Computed values

r2SCAN+rVV10 gives BaAgN in C2/m a silver 4d density of states at the Fermi energy per eV per silver atom of 0.020, a barium 5d density of states at the Fermi energy per eV per barium atom of 0.41 and a nitrogen 2p density of states at the Fermi energy per eV per nitrogen atom of 0.67.
DFT (r2SCAN) gives BaRhAg$_{2}$In$_{4}$ in R$\bar{3}$m a λ$_{dip}$ (reflectance) of 480 nm and a dip reflectance of 44 %.
r2SCAN+U predicts that NiPd$_{2}$O$_{2}$(SeO$_{4}$) in C2/c has an elastic stiffness C11 of 294 GPa, an elastic stiffness C12 of 74.3 GPa, an elastic stiffness C13 of 74.0 GPa, an elastic stiffness C22 of 239 GPa, an elastic stiffness C23 of 102 GPa and an elastic stiffness C33 of 255 GPa.
hybrid DFT (HSE06) predicts that Ba$_{3}$SrCa$_{2}$W$_{2}$O$_{12}$ in P1 has a calculated E$_{g}$ (with SOC) of 4.41 eV.
DFT (r2SCAN) gives TiIr$_{4}$Zn$_{3}$ in I4/mmm a titanium 3d density of states at the Fermi energy per eV per titanium atom of 0.32, an iridium 5d density of states at the Fermi energy per eV per iridium atom of 0.39 and a zinc 3d density of states at the Fermi energy per eV per zinc atom of 0.024.
r2SCAN + SOC gives BaV$_{2}$TeO$_{8}$ in P2$_{1}$/c a valence-band spin splitting of 0.00 meV, a valence-band spin-splitting constant of 0.00 eV Å, a magnitude of the conduction-band spin splitting of 0.00 meV and a conduction-band spin-splitting coefficient α of 0.00 eV Å.
DFT (r2SCAN) predicts that Ca3Hg in Pnma has a shear modulus of elasticity of 10.9 GPa, a tensile modulus of 28.5 GPa, a Poisson's ratio (μ) of 0.31, a crystal density of 3.79 g/cc, an inverse volume compressibility of 24.2 GPa and a Ranganathan–Ostoja-Starzewski anisotropy index of 1.5.
r2SCAN+rVV10 predicts that Ba2RhGa in R3m has an electric field gradient (EFG) V$_{zz}$ at rhodium nuclei of 6.75 ×10²¹ V/m², a Rh quadrupolar asymmetry parameter η$_{Q}$ of 0.00, an electric field gradient (EFG) V$_{zz}$ at gallium nuclei of 9.43 ×10²¹ V/m², a Ga quadrupolar asymmetry parameter η$_{Q}$ of 0.00, a size of the Ga NMR quadrupolar coupling C$_{Q}$ of 39.0 MHz and a highest nuclear quadrupole resonance frequency of gallium of 19.5 MHz.
DFT (r2SCAN) gives VIr2Al8 in Immm a bare Drude plasma energy of 2.62 eV, a smallest eigenvalue of the unscreened plasma frequency tensor of 1.44 eV, an energy of the lowest-lying plasmon of 19.05 eV, a solar absorptance α$_{s}$ (opaque) of 51 %, a visible light transmittance of a 10 nm film of 26 % and a width of the hyperbolic region of 0.16 eV.
DFT (r2SCAN) predicts that PbAl$_{12}$O$_{19}$ in P6$_{3}$/mmc has a volume of 9.2 Å3/atom.
r2SCAN+rVV10 predicts that Y$_{8}$SiTe$_{3}$Se$_{3}$ in R$\bar{3}$m has an electric field gradient (EFG) V$_{zz}$ at silicon nuclei of 0.04 ×10²¹ V/m², a Si quadrupolar asymmetry parameter η$_{Q}$ of 0.00, an electric field gradient (EFG) V$_{zz}$ at tellurium nuclei of -4.47 ×10²¹ V/m², a Te quadrupolar asymmetry parameter η$_{Q}$ of 0.99, an electric field gradient (EFG) V$_{zz}$ at selenium nuclei of 1.44 ×10²¹ V/m² and a Se quadrupolar asymmetry parameter η$_{Q}$ of 0.94.
DFT (r2SCAN) predicts that Sc$_{3}$Ga$_{2}$Al$_{4}$ in C2/m has a d$_{NN}$(Ga–Al) of 2.53 angstrom, a d$_{NN}$(Sc–Al) of 2.96 angstrom and a d$_{NN}$(Sc–Ga) of 2.97 angstrom.
r2SCAN+rVV10 predicts that Ca$_{6}$LaTe$_{8}$ in Fm$\bar{3}$m has a lanthanum 5d occupation number per atom of 2.0, a lanthanum 4f occupation number per atom of 0.2, a La 4f-band center vs. E$_{F}$ (occupied states) of -0.71 eV, a tellurium 5s occupation number per atom of 1.8, a Te 5s-band center vs. E$_{F}$ (occupied states) of -9.83 eV and a tellurium 5p occupation number per atom of 5.1.
DFT (r2SCAN) gives Nb$_{2}$Al$_{3}$ in Fdd2 a DOS(E$_{F}$) of 0.53 per eV per atom.
DFT (r2SCAN) predicts that Zr3Al3Si2 in P-62m has a R(450 nm) of 50 %, a R(550 nm) of 54 %, a R(633 nm) of 53 % and a R(650 nm) of 52 %.
DFT (r2SCAN) predicts that CaMgNiGe$_{2}$ in I$\bar{4}$m2 has a volume of 18.5 Å3/atom.
r2SCAN+rVV10 predicts that Cs$_{5}$AsSe$_{4}$F$_{2}$ in Amm2 has an effective hole mass parallel to b of 6.6 m0 and a hole effective mass along [001] of 15 m0.
DFT (r2SCAN) gives Mg$_{10}$In$_{6}$Ga in P$\bar{3}$1m a formation energy per atom of -0.08 eV per atom.
r2SCAN+rVV10 shifted to the HSE06 gap predicts that Tl2PmYSe4 in P2/m has a static index of refraction (electronic only) of 2.72, an ε$_{inf}$ of 7.41, an index of refraction n for 589 nm light of 2.98, a long-wavelength birefringence of 0.076, a birefringence (λ = 589 nm) of 0.099 and a direct absorption edge (α = 1 μm⁻¹) of 2.77 eV.
r2SCAN+rVV10 gives WMo3Te6Se2 in P-6m2 a calculated E$_{gap}$ of 0.51 eV.
r2SCAN+U+rVV10 predicts that In$_{2}$TiF$_{8}$ in C2/m has a volume of 15.2 Å3/atom.
DFT (r2SCAN) predicts that ScMg$_{2}$Pd$_{2}$Zn in Pmc2$_{1}$ has a scandium 3d density of states at the Fermi energy per eV per scandium atom of 1.09, a palladium 4d density of states at the Fermi energy per eV per palladium atom of 0.12 and a zinc 3d density of states at the Fermi energy per eV per zinc atom of 0.009.
r2SCAN+rVV10 predicts that VS$_{2}$ in P6$_{3}$mc has an elastic stiffness C11 of 184 GPa, an elastic stiffness C12 of 56.2 GPa, an elastic stiffness C13 of 10.8 GPa, an elastic stiffness C33 of 40.6 GPa and an elastic stiffness C44 of 11.5 GPa.
DFT (r2SCAN) predicts that SrMgPd$_{2}$In$_{4}$ in Amm2 has an ε$_{2}$^inter(0.5 eV) of 47, an ε$_{2}$^inter(0.75 eV) of 53, an ε$_{2}$^inter(1 eV) of 38, an ε$_{2}$^inter(1.25 eV) of 35, an ε$_{2}$^inter(1.5 eV) of 28 and an ε$_{2}$^inter(2 eV) of 18.
r2SCAN+rVV10 gives Sn$_{4}$BiSb$_{3}$ in Pm$\bar{3}$m an average Bader charge of Sn of 0.32 e, an average Bader charge of Bi of -0.19 e and an average Bader charge of Sb of -0.36 e.
r2SCAN+rVV10 predicts that AuSbTe in P3m1 has an average volume of gold atoms by Bader partitioning of 23.3 Å³, an average volume of antimony atoms by Bader partitioning of 24.1 Å³ and an average volume of tellurium atoms by Bader partitioning of 28.4 Å³.
DFT (r2SCAN) gives Y2MgIn3 in Fmmm an ε$_{2}$^inter(3 eV) of 16 and an ε$_{2}$^inter(5 eV) of 5.9.
r2SCAN+rVV10 gives AgInTe$_{2}$ in Pna2$_{1}$ an average Bader charge of Ag of 0.15 e, an average Bader charge of In of 0.84 e and an average Bader charge of Te of -0.49 e.
hybrid DFT (HSE06) predicts that C$_{14}$H$_{16}$ClNO$_{2}$ in P2$_{1}$ has a calculated E$_{gap}$ of 5.32 eV.
DFT (r2SCAN) predicts that Zr2CrPd in P4/mmm has a plasma frequency of 4.67 eV, a root-mean-square Fermi velocity of 4.67 ×10⁵ m/s, a product of resistivity and mean free path of 11.1 ×10⁻¹⁶ Ω m², a lowest free-carrier plasma energy of 4.61 eV, a maximum plasma frequency of 4.78 eV and a best-axis ρλ of 11.0 ×10⁻¹⁶ Ω m².
DFT (r2SCAN) predicts that Ni$_{6}$RuCu in P4/mmm has a fractional change in magnetic moment per fractional change in volume of 0.98 and an inverse volume compressibility of 213 GPa.
r2SCAN+rVV10 predicts that KCaNpCl$_{6}$ in P$\bar{3}$1c has a density of states effective mass for electrons of 21 m0, an effective density of states for electrons at T = 300 K of 2.4e+21 cm⁻³, a ΔE to next CB (same spin) of 0.00 eV, a density of states effective mass of holes of 21 m0, an effective density of states in the valence band at 300 K of 2.5e+21 cm⁻³ and a splitting between the top valence band and the next same-spin band of 0.00 eV.